DFT results

bare α-Al2O3(1-102), etch step CF3I(g) → CF3 (on 1 Al and 1 O) + I (on 2 Al) (CF3I breaking its C-I bond), 1.22 nm² cell
functional: r²SCAN+rVV10
remark: charges from the smooth valence density
Bader charge of the reacting Al atom at the transition state: 2.48 e
Bader charge of the reacting O atom at the transition state: -1.33 e
Bader charge of the reacting C atom at the transition state: 1.92 e
Bader charge of the reacting I atom at the transition state: -0.32 e